Cd₂ZnTe₃ (#36); HSE06; E_f -0.6 eV/atom